{"formula": "BaSr2Ga", "sg": "P4/mmm", "xc": "HSE06", "formation energy [eV/atom]": -0.16}
{"formula": "Ta4Nb2Mo3W3", "sg": "I4/mmm", "xc": "r2SCAN", "formation energy [eV/atom]": -0.12}
{"formula": "ordered Mg0.5Cd0.5Se0.5Te0.5", "sg": "R3m", "xc": "r2SCAN", "formation energy [eV/atom]": -0.95}
{"formula": "Cs3Ag2I", "sg": "P4/mmm", "xc": "SevenNet-l3i5 (machine-learned potential)", "formation energy [eV/atom]": -0.47}
{"formula": "Ag2ScGaSSe3", "sg": "P1", "xc": "r2SCAN", "formation energy [eV/atom]": -0.87}
{"formula": "PdNiGa2", "sg": "P4/mmm", "xc": "r2SCAN", "formation energy [eV/atom]": -0.45}
{"formula": "TlClBr2", "sg": "P1", "xc": "SOGGA11", "remark": "doubtful: it includes the strain energy of another functional's geometry", "formation energy [eV/atom]": -0.46}
{"formula": "ordered Zr0.25Ti0.75C", "sg": "I4/mmm", "xc": "SevenNet-l3i5 (machine-learned potential)", "formation energy [eV/atom]": -0.84}
{"formula": "TaNbWRu3", "sg": "Pm", "xc": "PET-OMat-S (machine-learned potential)", "formation energy [eV/atom]": -0.14}
{"formula": "MgNiTh2N4", "sg": "Pmm2", "xc": "MACE-MPA-0 (machine-learned potential)", "remark": "doubtful: it relaxed to a cell whose proportions differ from the given one's by over 8%", "formation energy [eV/atom]": -1.01}
{"formula": "BaSc2Zn2", "sg": "Cmmm", "xc": "PBEsol", "formation energy [eV/atom]": -0.08}
{"formula": "MnFe2Pt", "sg": "R-3m", "xc": "rev-vdW-DF2", "remark": "not the ground state; doubtful: it includes the strain energy of another functional's geometry", "formation energy [eV/atom]": 0.16}
{"formula": "TiRu2Al3", "sg": "P4/mmm", "xc": "rSCAN", "formation energy [eV/atom]": -0.64}
{"formula": "In2PbBr2I2", "sg": "C2/m", "xc": "r²SCAN+rVV10", "formation energy [eV/atom]": -0.91}
{"formula": "TaSiC2", "sg": "Pmn2_1", "xc": "PBEsol", "formation energy [eV/atom]": 0.08}
{"formula": "AuCu3Zn4", "sg": "P4/mmm", "xc": "HSE06", "remark": "doubtful: it includes the strain energy of another functional's geometry", "formation energy [eV/atom]": -0.14}
{"formula": "Ag2LiAsTeSe3", "sg": "P1", "xc": "r2SCAN", "formation energy [eV/atom]": -0.31}
{"formula": "MgSnPBi", "sg": "I2_12_12_1", "xc": "PET-OMAD-S (machine-learned potential)", "formation energy [eV/atom]": -0.10}
{"formula": "W2Al", "sg": "I4/mcm", "xc": "LDA", "formation energy [eV/atom]": 0.19}
{"formula": "TaCo2P2", "sg": "P-3m1", "xc": "PET-OMat-S (machine-learned potential)", "formation energy [eV/atom]": -0.66}
{"formula": "ordered Rb0.5Na0.5NbO3", "sg": "Pm", "xc": "r2SCAN", "formation energy [eV/atom]": -2.71}
{"formula": "MoSi2-type Zr2Pd", "sg": "I4/mmm", "xc": "optB86b-vdW", "formation energy [eV/atom]": -0.50}
{"formula": "Rb2MgCl2Br2", "sg": "I4/mmm", "xc": "SCAN+rVV10", "formation energy [eV/atom]": -2.20}
{"formula": "Hg5Zn2Se7", "sg": "I-4m2", "xc": "PBEsol", "formation energy [eV/atom]": -0.33}